First-principles data

Q: What does r2SCAN+rVV10//rev-vdW-DF2 give for SiCl₃F* → SiCl₃* + F* on the Si-terminated tetragonal WSi₂(112) surface (remark: the same calculation in rev-vdW-DF2 missed its lab check; a lower path, on which other bonds change too, may exist; only an estimate, as no saddle converged)?
A: The E_a from the adsorbed reactant is 0.88 eV and the E_a,app (from the gas-phase reactant) is 0.47 eV.

Task: estimate the rev-vdW-DF2 with HSE06 band edges result for Ge at the Al position in GaAl₇N₈ (space group Cm) (ordered alloy, Wyckoff position 4b coordinated by 4 N atoms at 1.89 Å on average, using elemental reservoirs) (remark: not checked against measurements).
Answer: defect formation energy with E_F halfway between the VBM and CBM 2.90 eV and most stable charge state with the Fermi level at midgap 1 e

Task: estimate the HSE06 on r2SCAN geometries result for an O atom (bonded to 1 In, 1 Ga and 2 Zn at 1.84 to 2.19 Å) (the lower in coupling of 2 such) in amorphous In-Ga-Zn oxide (In:Ga:Zn = 2:1:3) (defect-free, quenched sample 2) (remark: such values missed their lab check; a learned potential made the glass).
Answer: ¹⁷O quadrupole coupling constant (C_Q) -1.51 MHz

Q: What does rev-vdW-DF2 give for Mo(NH₃)Cl₂(ads) on β-Mo₂N(001) (Mo/N-term.)?
A: The shortest bond from adsorbate Mo to surface Mo is 2.27 Å, the smallest bond length between Cl of the adsorbate and Mo of the surface is 2.49 Å, the largest Mo-Cl bond length inside the adsorbate is 2.44 Å, the adsorbate Mo–N bond length is 2.27 Å and the largest N-H bond length inside the adsorbate is 1.03 Å.

Task: estimate the B3LYP-D4/C-PCM result for the first transition state for cleavage of the In–N bond in the InN cluster model In(OH)F(H₂O)-NHIn(OH)₂(H₂O) by HF₂⁻ in aqueous solution (3 further explicit waters, etchant at 1 mol/L, a path on which the metal first binds the new group; at this point: In-F forms).
Answer: In–N_LG distance (LG: leaving group) 2.157 Å, imaginary frequency magnitude 92 cm⁻¹, interatomic distance r(In-F) for the developing bond 2.807 Å and angle of the bond being formed to the leaving-group bond 83 deg

Task: estimate the r2SCAN+rVV10 result for the reaction O-H* + CoCp(CO)2 → O-Co(CO)2* + CpH (CoCp(CO)2 = dicarbonyl(cyclopentadienyl)cobalt) on Cu2O(100) with 5.6 bridging OH per nm² (a model of copper's native oxide) (1.43 nm² cell) (remark: not checked against measurements).
Answer: reaction energy to the adsorbed products, relative to the separated reactants 0.22 eV and energy of the separated products relative to the separated reactants, with surface annealing 0.69 eV

Task: estimate the LAK on r2SCAN geometries result for a Ga atom (bonded to 4 O at 1.81 to 1.86 Å) (the higher in coupling of 2 such) in low-density a-InGaZnO₄ (ρ = 5.24 g/cm³) (sample 8, generated by quenching, no defect introduced) (remark: such values missed their lab check; a learned potential made the glass).
Answer: ⁷¹Ga quadrupole coupling constant (C_Q) 18.3 MHz

Task: estimate the r²SCAN result for an O atom (neighbours Zn at 1.89 Å (which has 4 O), In at 2.05 Å (5 O), In at 2.07 Å (6 O)) in a-InGaZnO (In:Ga:Zn = 2:2:1) (sample 2, generated by quenching, no defect introduced) (remark: not checked against measurements; a learned potential made the glass).
Answer: initial-state contribution to the O 1s binding energy shift from the average over O atoms in the defect-free film -0.71 eV

Task: estimate the binary-encounter-Bethe (BEB) theory on Hartree-Fock orbitals with an ωB97M-V threshold result for gaseous SnMeBr3 (name: tribromo(methyl)tin) (remark: not checked against measurements).
Answer: electron-impact ionization rate constant (Maxwellian EEDF, T_e = 2 eV) 4.6e-16 m³/s, electron-impact ionization rate constant (Maxwellian EEDF, T_e = 3 eV) 4.1e-15 m³/s, electron-impact ionization rate constant (Maxwellian EEDF, T_e = 5 eV) 2.7e-14 m³/s and electron-impact ionization rate constant (Maxwellian EEDF, T_e = 10 eV) 1.4e-13 m³/s

Q: What does PBE0-D3(BJ)//ωB97X-D3(BJ) give for dissociative electron capture by gaseous ZrClBr₃ to give ZrBr₃ + Cl⁻ (remark: not checked against measurements)?
A: The 0 K thermochemical threshold energy is 1.33 eV.

Q: What does r²SCAN give for a Ga atom (bonded to 4 O; 3.34 Å from the defect) at interstitial H (charge -1; as a hydroxyl; nearest metals In at 2.7 Å, In at 2.7 Å, Ga at 2.9 Å, In at 3.0 Å and In at 3.0 Å) in amorphous indium-gallium oxide (1:1 In:Ga) (remark: such values missed their lab check; a learned potential made the glass; metals trap two of the electrons, and in HSE06 such forms are almost never as stable as charge +1)?
A: The ⁷¹Ga quadrupole coupling constant (C_Q) is -16.4 MHz and the EFG tensor asymmetry is 0.35.

Q: What does scalar-relativistic r2SCAN give for a free pair of neutral carbon and mercury atoms (best candidate found for the electronic ground state)?
A: The HOMO energy at 1.1 Å is -5.38 eV, the HOMO energy at 1.2 Å is -5.50 eV, the HOMO energy at 1.3 Å is -5.60 eV, the HOMO energy at 1.4 Å is -5.68 eV, the HOMO energy at 1.5 Å is -5.72 eV and the HOMO energy at 1.6 Å is -5.74 eV.

Q: What does transition-state theory on r2SCAN-D4//PBE0-D3(BJ) give for the gas-phase reaction SnEt4 + NH3 → SnEt3(NH2) + C2H6 (remark: not checked against measurements; the barrier from the reactants' complex may be much higher)?
A: The log10 of the rate per molecule in s⁻¹ at a co-reactant partial pressure of 100 Pa and 200 °C is -14.1, the log10 of the rate per molecule in s⁻¹ at a co-reactant partial pressure of 100 Pa and 300 °C is -11.1 and the log10 of the rate per molecule in s⁻¹ at a co-reactant partial pressure of 100 Pa and 400 °C is -9.0.

Task: estimate the r²SCAN result for interstitial H next to interstitial O in bixbyite In2O3 (space group Ia-3) (charge -1) (remark: such values missed their lab check).
Answer: O 1s binding energy shift relative to defect-free bulk in the initial-state approximation (single atom 0.5 Å from the defect centre) -0.29 eV, O 1s ΔBE (initial state, defective minus perfect crystal, 3-atom average at 2.4 Å from the defect center) -1.15 eV, O 1s ΔBE (initial state, defective minus perfect crystal, 3-atom average at 2.7 Å from the defect center) -0.32 eV and O 1s ΔBE (initial state, defective minus perfect crystal, 2-atom average at 3.3 Å from the defect center) -0.35 eV

Q: What does HSE give for polar orthorhombic (Pca21) HfO2 with Y on 6.25% of the cation sites and compensating vacancies on 1.56% of the O sites (stress-free, one quasi-random Hf30Y2O63 cell, single domain, axis 1 the long one and 3 along the polarization as counted from fluorite) (remark: not checked against measurements)?
A: The piezoelectric strain coefficient d33 is -1.6 pm/V, the piezoelectric strain coefficient d31 is -3.4 pm/V, the piezoelectric strain coefficient d32 is -1.6 pm/V, the piezoelectric strain coefficient d15 is -3.3 pm/V, the piezoelectric strain coefficient d24 is 5.6 pm/V and the d33,f (clamped film, along c) is -3.00 pm/V.

Q: What does r2SCAN molecular dynamics give for one impact of a neutral 15 eV He atom on clean W(100) surface (target at 0 K, bombarded at normal incidence, line of incidence 1.45 Å from W in the surface plane and 1.35 Å from W 1.5 Å beneath it, depth zero at the highest host atom, negative on the vacuum side) (remark: one trajectory, not a mean)?
A: The kinetic energy of the impinging particle at a simulation time of 16.2 fs is 8.57 eV, the kinetic energy of the impinging particle at a simulation time of 19.6 fs is 7.12 eV, the kinetic energy of the impinging particle at a simulation time of 27.5 fs is 1.58 eV, the kinetic energy of the impinging particle at a simulation time of 45.3 fs is 4.81 eV, the kinetic energy of the impinging particle at a simulation time of 85.5 fs is 1.50 eV and the kinetic energy of the impinging particle at a simulation time of 164.5 fs is 0.11 eV.

Q: What does HSE give for the Si vacancy next to O at the C position in 3C-SiC (3C polytype, charge +1, spin 3/2, about C3v symmetry, nucleus: Si with 4 C at 1.88 to 1.89 Å, 4.6 Å from the atom with the most spin, mean of 3 alike) (remark: a state with opposed spins is lower; not HSE06's ground state; the isotropic part lacks core polarization)?
A: The isotropic HFCC of ²⁹Si is -2.03 MHz and the anisotropic part b of the silicon-29 hyperfine interaction (where A∥ = a + 2b) is -0.46 MHz.

Task: estimate the rev-vdW-DF2 result for the reaction CH4* → CH3* + H* on Mo(111) (remark: this method missed its lab check).
Answer: E_a from the adsorbed reactant 0.65 eV and E_a,app (from the gas-phase reactant) 0.46 eV

Q: What does r2SCAN-D4//PBE0-D3(BJ) give for the gas-phase reaction [La(OMe)3]2 → 2 La(OMe)3 (remark: not checked against measurements)?
A: The Δ_dissH(298 K) is 193.3 kJ mol⁻¹.

Q: What does HSE give for a H interstitial defect in monoclinic ZrO₂ (μ_tot(q = 0) = 1 μB, μ_tot(q = -1) = 0 μB, q = 0 in a metastable atomic configuration) (remark: one charge is never the lowest (negative U); such values missed their lab check)?
A: The energy released on relaxing charge state 0 from the equilibrium geometry of charge state -1 to its own is 1.57 eV, the Huang–Rhys factor in charge state 0, starting from the geometry of charge state -1 is 39, the 1D effective phonon energy ħΩ, charge 0, 0/-1 CCD is 36 meV, the energy released on relaxing charge state -1 from the equilibrium geometry of charge state 0 to its own is 1.94 eV, the Huang–Rhys factor in charge state -1, starting from the geometry of charge state 0 is 38 and the 1D effective phonon energy ħΩ, charge -1, 0/-1 CCD is 48 meV.

Q: What does rev-vdW-DF2//r2SCAN+rVV10 give for the reaction H(g) → H(surface) on Rh(111) surface carrying 16.1 adsorbed hydrogen atoms per nm², with no termination before adsorption (0.75 nm² surface cell) (remark: r2SCAN+rVV10 missed its lab check; r2SCAN+rVV10's magnetism here may be an artefact)?
A: The mean reaction energy between zero coverage and this coverage is -2.91 eV.

Task: estimate the RPBE ΔSCF on r2SCAN+rVV10 geometries result for a Hf atom (in Cl3Hf; bonded to 3 Cl, and to 3 Al of the surface) of the adsorbed product of the step HfCl4 → HfCl3* + Cl* on bare Al(111) (coverage 0.91 per nm²) (remark: not checked against measurements; the product may have lower forms; less sure for a transition metal in a compound).
Answer: work-function-corrected Hf 4f7/2 binding energy shift vs. Hf with 4 bonded Cl neighbours in HfCl₄ vapour (Φ of the adsorbate-free surface added) -4.19 eV

Task: estimate the B3LYP-D4/C-PCM with no outer waters result for [RuF₂(OH)₃(H₂O)]²⁻(aq) (octahedral coordination, spin doublet).
Answer: shortest ruthenium–fluorine bond length 2.058 Å, longest Ru–F bond distance 2.065 Å, shortest Ru–OH bond length 1.996 Å, d_max(Ru–OH) 2.058 Å and distance between ruthenium and the coordinated water oxygen 2.206 Å

Task: estimate the HSE06+rVV10 on r2SCAN+rVV10 geometries result for Ir single atom on free-standing 1L 1H-MoS₂ with an opposite-face S divacancy at minimum separation, at 6% biaxial tensile strain (remark: not checked against measurements; assumes that the spin changes freely).
Answer: trans-sheet penetration energy barrier measured from the as-landed position 0.31 eV